DFT results

DD-PBE0 run on oxygen vacancy in amorphous indium–gallium–zinc oxide (In:Ga:Zn atomic ratio 5:1:3), 168-atom supercell, sample 1, E_F at the CBM, referenced to ½O2 (remark: a learned potential made the glass; not checked against measurements; corrected for the glass's own relaxation) finished: formation energy of the energetically most favourable site, charge +2 = 2.09 eV, formation energy of the energetically most favourable site, charge 0 = 2.30 eV
DFT (r2SCAN) run on host O atom near the interface of a-Al2O3 on a-InGa3Zn2O8, 4.0 Å into the amorphous InGa3Zn2O8 from interface 1, total charge +1, reaction: O-H → H on another O, sought towards the channel's middle (remark: one path at one site in one model; not checked against measurements) finished: forward activation energy = 0.03 eV
a collision-limit estimate on ωB97M-V//PBE0-D3(BJ) run on the gas-phase reaction In(SiCl3)Cl2 → InCl2 + SiCl3 (remark: not checked against measurements) finished: log10 k_∞ (s⁻¹), upper bound, 200 °C = -8.8, log10 k_∞ (s⁻¹), upper bound, 300 °C = -3.9, log10 k_∞ (s⁻¹), upper bound, 400 °C = -0.5
transition-state theory with Eckart tunneling on ωB97M-V//ωB97X-D3(BJ) run on gas-phase reaction MoO2Br2 + Si(OH)(CH3)(OSiH3)2 → MoO2(OSi(CH3)(OSiH3)2)Br + HBr, second reactant: a molecular model of a silanol beside a methyl; surface modeled: a low-k organosilicate (remark: not checked against measurements) finished: log10 rate constant (cm3 molecule-1 s-1, 100 °C, high-P limit) = -21.1, log10 rate constant (cm3 molecule-1 s-1, 200 °C, high-P limit) = -20.3, log10 rate constant (cm3 molecule-1 s-1, 300 °C, high-P limit) = -19.7, log10 rate constant (cm3 molecule-1 s-1, 400 °C, high-P limit) = -19.3